{"formula": "CaHI", "sg": "P4/nmm, tetragonal", "xc": "GLLB-SC", "remark": "doubtful: the result may owe much to the strain of another method's geometry", "calculated band-gap energy [eV]": 5.99}